First-principles data

Q: What does transition-state theory on ωB97M-V//r2SCAN+rVV10 give for the reaction O-H* + RuCpEt(CO)2 → O-RuEt(CO)2* + CpH (RuCpEt(CO)2 = dicarbonyl(cyclopentadienyl)(ethyl)ruthenium) at a full inhibitor layer of (dimethylamino)trimethylsilane (bound by SiMe3(NMe2) + H* → SiC3H9* + C2H7N; 2.8 per nm²) on amorphous SiO2 with 4.1 OH/nm² (1.45 nm² cell, gas at 10 Pa) (remark: not checked against measurements; one patch of a glass that a learned potential made; the separated products may be too high; the slab has a lower form; with estimated vibrations)?
A: The Arrhenius activation energy of desorption of the gaseous product (250 °C) is 0.82 eV and the log10 of the rate constant of desorption of the gaseous product in s⁻¹ (250 °C) is 8.6.